Simulation summary

At the HSE06-D3(BJ)//r²SCAN+rVV10 with a ωB97M-V cluster correction level, the etch step (*O)Si(OH)3 + H2O(g) + H2O(g) → *OH + H2O(g) + Si(OH)4(g) (H2O breaking the last Si-O back bond, with a second H2O as the proton's relay; once the site has reacted with 2 H2O) on amorphous SiO2 terminated with free OH groups at 1.4 per nm² (Si site with initial Si-O bond lengths of 1.62, 1.62, 1.63 and 1.64 Å, cleavage of the 1.64 Å bond, 1.45 nm² surface cell) (remark: not checked against measurements; one patch of a glass that a learned potential made; one site of one small amorphous model; the surface is metastable, as it has a lower form) shows an E(slab with both reactants co-adsorbed) − E(slab) − ΣE(isolated molecules) of -1.16 eV, a ΔE (separated reactants → separated products) of 0.94 eV, a ΔE (separated reactants → adsorbed products) of -0.73 eV and a product desorption energy (total for both gas molecules) of 1.67 eV.